{"formula": "CdSSeZn", "sg": "R3m", "xc": "r2SCAN", "formation energy per atom [eV atom⁻¹]": -0.79}
{"formula": "Mo3N12NaSi6", "sg": "P-62m", "xc": "r2SCAN+rVV10", "formation energy per atom [eV atom⁻¹]": -1.08}
{"formula": "AlF4Rb", "sg": "P4/mbm", "xc": "r2SCAN+rVV10", "self-trapped hole (STH) binding energy [eV]": 1.60, "depth of the hole polaron level [eV]": 4.34, "self-trapped hole (STH) migration energy [eV]": 0.14}
{"formula": "Cr2O8Ti", "sg": "C2/m", "xc": "r2SCAN+rVV10", "formation energy per atom [eV atom⁻¹]": -2.16}
{"formula": "FeGe3Ru(112) slab", "sg": "P-4c2", "xc": "r2SCAN", "surface energy per unit area [J m⁻²]": 1.41}
{"formula": "Ga2Se5", "sg": "C2/m", "xc": "HSE06", "theoretical smallest direct gap [eV]": 2.13}
{"formula": "Be11PtSe12(100) slab", "sg": "Pmna", "xc": "r2SCAN", "surface energy per unit area [J m⁻²]": 0.03}
{"formula": "rock-salt TiC", "sg": "Fm-3m", "case": "(100) surface", "lab value": "TiC (Fm-3m): mean surface energy 1.19 J/m² (polycrystal)", "xc": "r2SCAN", "surface energy per unit area [J m⁻²]": 1.78}
{"formula": "BaMoO8P2", "sg": "C2/m", "xc": "r2SCAN+U", "formation energy per atom [eV atom⁻¹]": -2.70}
{"formula": "InSe3Tl2(310) slab", "sg": "Ibam", "xc": "r2SCAN+rVV10", "surface energy per unit area [J m⁻²]": 0.31}
{"formula": "Al36AuB11N48", "sg": "P1", "xc": "r2SCAN", "formation energy per atom [eV atom⁻¹]": -1.29}
{"formula": "Cs3CuLi2Te3", "sg": "P-1", "xc": "r2SCAN+rVV10", "magnetic moment per atom [Bohr magnetons per atom]": 0.00}
{"formula": "CsTe3Th2", "sg": "P63/mmc", "xc": "r2SCAN", "V/N [Å3/atom]": 37.9}
{"formula": "SnSbSe2S2", "sg": "P-3m1", "case": "element: Sb", "xc": "r2SCAN+rVV10", "difference between the highest and lowest ¹²¹Sb site isomer shifts [mm/s]": 0.28, "¹²¹Sb Mössbauer quadrupole coupling [mm/s]": 1.16}
{"formula": "CSi3Ta2Zr3", "sg": "P63/mcm", "xc": "r2SCAN", "B0 [GPa]": 187}
{"formula": "CuFeS4Si", "sg": "I-4", "xc": "HSE06", "theoretical smallest direct gap [eV]": 2.01}
{"formula": "AlCLi", "sg": "R-3m", "xc": "r2SCAN+rVV10", "V/N [Å3/atom]": 12.4}
{"formula": "HgIn2Se4", "sg": "I-42m", "case": "neutral In-site vacancy, μ_In at the In-rich limit", "xc": "r2SCAN+rVV10", "E_f [eV]": 3.98}
{"formula": "AgCuIn2Mg4S8", "sg": "Pm", "xc": "HSE06", "theoretical band gap [eV]": 2.54}
{"formula": "P5Pd6S7", "sg": "P1", "xc": "r2SCAN", "theoretical smallest direct gap [eV]": 0.65}
{"formula": "hematite (Fe2O3)", "xc": "r2SCAN+U", "OER overpotential [V]": 1.10, "ΔG_O* − ΔG_OH* [eV]": 2.33, "free energy of adsorption ΔG_ads of OH [eV]": 1.59, "absolute difference between 1.6 eV and the free energy change of the OH-to-O step [eV]": 0.73}
{"formula": "GeSiTi", "sg": "Cmcm", "xc": "r2SCAN", "B0 [GPa]": 125}
{"formula": "PbBi2O4", "sg": "I4/mmm", "xc": "optB86b-vdW", "V/N [Å3/atom]": 18.0}
{"formula": "C19Sc11V8", "sg": "R3m", "xc": "r2SCAN", "ρ [g/cc]": 4.25, "energy relative to the most stable decomposition products [meV atom⁻¹]": 172, "cohesive energy [eV atom⁻¹]": 6.43, "electronic density of states at the Fermi level N(EF) [per eV per atom]": 0.35}
{"formula": "CuCo2O3(OH)", "sg": "P21/m", "xc": "r2SCAN", "magnetic moment per atom [Bohr magnetons per atom]": 0.00}
{"formula": "SbTe2Zn3(201) slab", "sg": "Cmc21", "xc": "r2SCAN", "surface energy per unit area [J m⁻²]": 0.27}
{"formula": "tetragonal SrSnO3", "sg": "I4/mcm", "xc": "r2SCAN", "formation energy per atom [eV atom⁻¹]": -2.48}
{"formula": "B12C2Si(021) slab", "sg": "Cm", "xc": "r2SCAN", "remark": "may be polar", "surface energy per unit area [J m⁻²]": 3.01}
{"formula": "Rh2Ge3Te3", "sg": "Pca21", "xc": "r2SCAN+rVV10", "ρ [g/cc]": 7.44, "energy relative to the most stable decomposition products [meV atom⁻¹]": 57, "cohesive energy [eV atom⁻¹]": 4.29}
{"formula": "S4SiTh(100) slab", "sg": "I41/a", "xc": "PBEsol", "surface energy per unit area [J m⁻²]": 0.42}
{"formula": "Cd3O5Si", "sg": "P42/mcm", "xc": "r2SCAN", "magnetic moment per atom [Bohr magnetons per atom]": 0.00}
{"formula": "Sr3Ta2O7", "sg": "Cmcm", "xc": "r2SCAN", "shear modulus μ [GPa]": 73, "Young's modulus [GPa]": 190}